Simulation summary

formula; system; method; remark; result
the reaction Rh(C2H4)2(Cp)* → Rh(C2H4)2* + (Cp)* on Rh(111) precovered with 12.7 H per nm²; 1.57 nm² cell; optB88-vdW//rev-vdW-DF2; "the same calculation in rev-vdW-DF2 missed its lab check on clean surfaces' barriers; any barrier to entering the layer is left out; DFT didn't follow the whole path; the saddle is mainly another motion than the bond's breaking"; apparent activation barrier, referenced to the gas-phase reactant -0.59 eV
reaction Mo((CH3)3CN)2(N(CH3)2)2* → Mo((CH3)3CN)2(CH3NCH2)(N(CH3)2)* + H* on Si-terminated hexagonal MoSi2(10-11); -; RPBE//rev-vdW-DF2; further bonds break past the saddle; apparent activation barrier, referenced to the gas-phase reactant 2.22 eV
reaction Ru(cymene)(chd)* → Ru(cyclo[CH2CHCHCHCHCH])(cymene)* + H* on Ru(0001) precovered with 5.7 NH per nm²; 1.59 nm² cell, chd: 1,3-cyclohexadiene, cymene: p-cymene; RPBE//rev-vdW-DF2; any barrier to entering the layer is left out; apparent activation barrier, referenced to the gas-phase reactant 1.83 eV
SiCl₄* decomposition to SiCl₃* + Cl* on the Si termination of C49-TiSi₂(021) in the a < c < b cell setting; -; RPBE//rev-vdW-DF2; DFT didn't follow the whole path; apparent activation barrier, referenced to the gas-phase reactant 1.18 eV
reaction Mo(N(CH3)2)4* → Mo(N(CH3)2)3* + N(CH3)2* on Mo(110) precovered with 1.7 N(CH3)2 per nm²; surface cell area 1.75 nm²; RPBE//rev-vdW-DF2; the top lies below the separated reactants or products; "apparent activation barrier, referenced to the gas-phase reactant 0.22 eV; TS energy shift, covered minus clean surface, gas-referenced 0.74 eV"
splitting of surface-bound AlH₂(acac) into AlH₂* and acac* at Ir(111); acac: acetylacetonate; optB88-vdW//rev-vdW-DF2; "the same calculation in rev-vdW-DF2 missed its lab check; the path may rise further; the barrier may be far too high, as the path may not begin at the reactant's lowest pose; only an estimate, as no saddle converged"; apparent activation barrier, referenced to the gas-phase reactant -0.15 eV
SiI₄(a) → SiI₃(a) + I(a) on the Si-terminated (111) face of NiSi₂; -; r2SCAN+rVV10//rev-vdW-DF2; the same calculation in rev-vdW-DF2 missed its lab check; apparent activation barrier, referenced to the gas-phase reactant -0.68 eV
the reaction SiF3CH3* → SiF2CH3* + F* on Ni/Si-terminated NiSi(111); -; RPBE//rev-vdW-DF2; -; apparent activation barrier, referenced to the gas-phase reactant 1.21 eV
reaction SiCl4* → SiCl3* + Cl* on Si-terminated PtSi(011) (axes b < a < c) precovered with 15.8 Si per nm²; surface cell area 1.58 nm²; RPBE//rev-vdW-DF2; the search may have missed a lower arrangement of the layer; "apparent activation barrier, referenced to the gas-phase reactant 1.19 eV; TS energy shift, covered minus clean surface, gas-referenced 0.16 eV"
AlHI₂(ads) → AlI₂(ads) + H(ads) on IrAl(110) with mixed Al/Ir termination; -; rev-vdW-DF2; this method missed its lab check; apparent activation barrier, referenced to the gas-phase reactant -3.11 eV